| Compound | Functional | Remark | Co-P distance in the transition state (breaking bond) [Å] | Magnitude of the transition state's imaginary frequency (rigid slab) [cm-1] | Net Bader charge on the adsorbate in the transition state [e] | Zero-point correction to the forward barrier [eV] |
|---|---|---|---|---|---|---|
| bond scission of adsorbed CoH(PF3) that gives CoH* and PF3* on the Si-terminated (111) surface of CoSi2 | rev-vdW-DF2 | the barrier may be too low, as DFT didn't follow the whole path | 3.46 | 40 | -0.49 | -0.05 |